Calculated properties

1. InAgMgTe₃ (No. 8), using the MgAgGaTe₃ cell parameters: evGW0@PBEsol calculated minimum direct energy gap 1.422 eV
2. Cu3NbSeTe3 (R3m): HSE06 hybrid DFT calculated minimum direct energy gap 2.247 eV, direction-averaged hole mass mh (harmonic mean) 0.405 m_0
3. CH₈N₄O₄Te (No. 2): HSEsol calculated minimum direct energy gap 4.421 eV, direction-averaged hole mass mh (harmonic mean) 2.484 m_0
4. Zn₂Pb₂SeTe₃ (No. 115): r2SCANh calculated minimum direct energy gap 1.515 eV, median optical transition energy 4.126 eV
5. ZnSeO4 (I41/a): LAK calculated minimum direct energy gap 3.488 eV
6. CaHF (No. 59): B1WC calculated minimum direct energy gap 3.693 eV, median optical transition energy 10.43 eV
7. H₈N₂ClF (No. 216): DSH calculated minimum direct energy gap 9.476 eV
8. CdNa₂STe (No. 156): GGA-PBEsol calculated minimum direct energy gap 1.320 eV
9. La₂SeH₄ (No. 166): MGGAC calculated minimum direct energy gap 2.794 eV
10. SrBaGe₄O₆ (No. 38): TASK calculated minimum direct energy gap 2.295 eV
11. Si₂H₄O₂SSe (No. 7), using the Ge₂H₄O₂SSe cell parameters: mBEEF calculated minimum direct energy gap 3.688 eV
12. Ag2InGaS4 (I-42m): HSE06 hybrid DFT calculated minimum direct energy gap 1.558 eV, median optical transition energy 6.683 eV
13. CuAu-ordered Ga₂PAs, biaxial ε∥ = +1%, (001) plane: HSE06@PBE calculated minimum direct energy gap 1.773 eV [observed: GaP0.5As0.5 (alloy, F-43m): smallest direct gap 2.04 eV (polycrystal, 1e+17 carriers per cm³, 300 K, electroreflectance)]
14. PtS₂Cl₆ (No. 2), external pressure of 2 GPa: r2SCAN+D3(BJ) calculated minimum direct energy gap 2.026 eV
15. Pb₃SeO₆ (No. 148), using the Ba₃SeO₆ cell parameters: HSE06 hybrid DFT calculated minimum direct energy gap 2.678 eV, direction-averaged hole mass mh (harmonic mean) 0.894 m_0
16. CO2-III (Cmce): GW (G0W0 from r2SCAN) calculated minimum direct energy gap 11.26 eV
17. chalcopyrite AlAgSe₂ (No. 122): GW (G0W0 from HSE06) calculated minimum direct energy gap 2.612 eV [observed: band gap 2.55 eV (chalcopyrite)]
18. post-perovskite Ga₂O₃: mBJ calculated minimum direct energy gap 3.671 eV [observed: Ga2O3 (β, monoclinic, C2/m): smallest direct gap 4.76 eV]
19. C₄H₅N₃O₅ (No. 2): HSE06+D3 calculated minimum direct energy gap 3.800 eV
20. SO₂ (No. 41), external pressure of 1 GPa: HSE06+D3 calculated minimum direct energy gap 5.080 eV, direction-averaged hole mass mh (harmonic mean) 1.757 m_0
21. Ga₄InPAs₄ (No. 160), external pressure of 4 GPa: evGW0@PBEsol calculated minimum direct energy gap 1.298 eV
22. TiBeCdSe₄ (No. 82): r2SCAN meta-GGA calculated minimum direct energy gap 1.796 eV
23. Bi₂ThLi₂ (No. 164): r2SCAN meta-GGA calculated minimum direct energy gap 1.275 eV
24. GeH₂ClI (No. 33), external pressure of 8 GPa: HSE06+D3 calculated minimum direct energy gap 4.242 eV
25. C₈H₆Te₂ (No. 14), external pressure of 2 GPa: PBE0-1/3 calculated minimum direct energy gap 3.522 eV
26. Sr9Te2SeC9 (P-62m): HSE06 hybrid DFT calculated minimum direct energy gap 2.159 eV
27. Al₂In₃P₃As₂ (No. 160), -3.6% biaxial strain in (0001), no Poisson relaxation: HSE06 hybrid DFT calculated minimum direct energy gap 1.668 eV
28. Ag₅FCl₄ (No. 139): PBEsol+D3(BJ) calculated minimum direct energy gap 1.086 eV
29. TiLa₂N₂Te₂ (No. 139): HSE06 hybrid DFT calculated minimum direct energy gap 0.472 eV
30. CdMgTe₂ (No. 38): HSE06 hybrid DFT calculated minimum direct energy gap 2.182 eV, median optical transition energy 5.567 eV
31. In₂Ti₆O (No. 225): GGA-PBEsol (remark: doubtful: the gap is so narrow that the bands may be crossed or inverted) calculated minimum direct energy gap 0.108 eV
32. TlIF₆ (No. 166), using the CsIF₆ cell parameters: HSE06 hybrid DFT calculated minimum direct energy gap 4.879 eV, median optical transition energy 9.210 eV